Computed values

| Formula | Space group | Theory | Remark | ΔH_mix relative to Sr3TaN3 (Cmcm) and Ba3TaN3 (Cmcm) [meV per atom] |
|---|---|---|---|---|
| BaSr2TaN3 | Amm2 | SG4 | doubtful: it includes the strain energy of another functional's geometry | 18.58 |